Computed values

According to SG4, monoclinic Mo$_{10}$Ta in C2/m, No. 12 has a DOS within ~0.4 eV of E$_F$ of 0.584 states/eV per atom. According to r²SCAN, cubic silver in Im$\bar{3}$m, No. 229 has a DOS within ~0.4 eV of E$_F$ of 0.266 states/eV per atom, an elastic tensor component C$_{11}$ of 95.07 GPa, an elastic tensor component C$_{12}$ of 104.6 GPa and an elastic tensor component C$_{44}$ of 57.71 GPa. At the HSE06 level, a Cu-for-Ge substitution (Cu$_{Ge}$) in D019 Fe$_3$Ge in P6$_3$/mmc, No. 194 (on 1 of 6 sublattice sites) shows a DOS within ~0.4 eV of E$_F$ of 0.342 states/eV per atom, a degree of spin polarisation around E$_F$ of -38.32 %, a net μ$_{spin}$ per cell of 53.39 μB and a highest spin magnetic moment among all atomic sites of 3.123 μB. According to HSE06, Ta7Nb5 in Cmmm has a DOS within ~0.4 eV of E$_F$ of 1.129 states/eV per atom. According to PBEsol, an Ir-for-Al substitution (Ir$_{Al}$) in AlCTi$_2$ MAX phase in P6$_3$/mmc, No. 194 (doped with 12.5% iridium) has a DOS within ~0.4 eV of E$_F$ of 0.534 states/eV per atom. According to TM, tetragonal Ba$_2$GaIrN in P4/mmm, No. 123 (remark: doubtful: the cell's symmetry or starting geometry may have kept it from a lower structure) has a DOS within ~0.4 eV of E$_F$ of 0.600 states/eV per atom. At the BEEF-vdW level, MgTi2O4 in R3m shows a DOS within ~0.4 eV of E$_F$ of 0.450 states/eV per atom. At the vdW-DF-cx level, orthorhombic HfLaPt$_2$Sc in F222, No. 22 shows a DOS within ~0.4 eV of E$_F$ of 0.848 states/eV per atom. According to HSE06, orthorhombic Au$_3$Ba$_2$SnZn$_4$ in C222, No. 21 has a DOS within ~0.4 eV of E$_F$ of 0.414 states/eV per atom. At the r2SCAN+rVV10 level, a Ti-for-Mn substitution (Ti$_{Mn}$) (site 1 of 2) in hexagonal AsAuC$_2$Mn$_4$ in P$\bar{6}$m2, No. 187 (on 1 of 16 sublattice sites) shows a DOS within ~0.4 eV of E$_F$ of 0.394 states/eV per atom, a degree of spin polarisation around E$_F$ of -14.53 %, a net μ$_{spin}$ per cell of 38.16 μB and a highest spin magnetic moment among all atomic sites of 2.848 μB. According to LDA, trigonal Ba$_2$NaO$_9$Ta$_3$ in P$\bar{3}$m1, No. 164 has a DOS within ~0.4 eV of E$_F$ of 0.192 states/eV per atom. According to PBEsol, an Au-for-Pd substitution (Au$_{Pd}$) (site 3 of 3) in orthorhombic As$_3$GaLa$_2$Pd$_4$ in C222, No. 21 (on 1 of 12 sublattice sites) has a DOS within ~0.4 eV of E$_F$ of 0.453 states/eV per atom. At the LDA level, an Al-for-Si substitution (Al$_{Si}$) (site 1 of 10) in trigonal Si$_5$Sn in P3m1, No. 156 (on 1 of 30 sublattice sites) shows a DOS within ~0.4 eV of E$_F$ of 0.112 states/eV per atom. At the LDA level, tetragonal Ag$_{10}$Cu$_5$Fe in I4mm, No. 107 (well-separated dopants) shows a DOS within ~0.4 eV of E$_F$ of 0.497 states/eV per atom, a degree of spin polarisation around E$_F$ of -42.50 %, a net μ$_{spin}$ per cell of 5.8 μB and a highest spin magnetic moment among all atomic sites of 3.010 μB. According to PBEsol, a neutral N interstitial in Ti4C3O in R-3m (32-atom cell) has a DOS within ~0.4 eV of E$_F$ of 0.317 states/eV per atom. According to r²SCAN, a Sc-for-Cr substitution (Sc$_{Cr}$) in AlB2-type chromium diboride (on 1 of 8 sublattice sites) has a DOS within ~0.4 eV of E$_F$ of 0.356 states/eV per atom, a degree of spin polarisation around E$_F$ of 58.20 %, a net μ$_{spin}$ per cell of 13.42 μB and a highest spin magnetic moment among all atomic sites of 2.047 μB. At the r2SCAN+D4 level, orthorhombic Ca$_3$Cd$_2$Zn$_2$ in Immm, No. 71 shows a DOS within ~0.4 eV of E$_F$ of 0.619 states/eV per atom. According to optB86b-vdW, rhombohedral InMg$_3$Pd$_3$ in R$\bar{3}$m, No. 166 has a DOS within ~0.4 eV of E$_F$ of 0.360 states/eV per atom. At the r2SCAN+D3(BJ) level, monoclinic HfS$_2$Se$_2$Ta in Cm, No. 8 shows a DOS within ~0.4 eV of E$_F$ of 0.325 states/eV per atom. At the PBEsol level, neutral antisite Ta on the Ru sublattice (Ta$_{Ru}$) in hexagonal Al$_3$RuTa$_2$ in P6$_3$/mmc, No. 194 (supercell of 36 atoms) shows a DOS within ~0.4 eV of E$_F$ of 0.651 states/eV per atom. At the PBEsol level, orthorhombic Au$_2$BiIn in Pmmn, No. 59 shows a DOS within ~0.4 eV of E$_F$ of 0.385 states/eV per atom. According to PBEsol, a neutral Bi-on-Mg antisite (site 5 of 5) in Mg12In3Bi in P4/mmm (32-atom cell) (remark: doubtful) has a DOS within ~0.4 eV of E$_F$ of 0.387 states/eV per atom. According to WC, cubic tungsten dinitride in Fm$\bar{3}$m, No. 225 has a DOS within ~0.4 eV of E$_F$ of 0.678 states/eV per atom. According to HSE06, a neutral P-on-Pt antisite (site 3 of 3) in Pt8In2P in P4/mmm (33-atom cell) has a DOS within ~0.4 eV of E$_F$ of 0.229 states/eV per atom.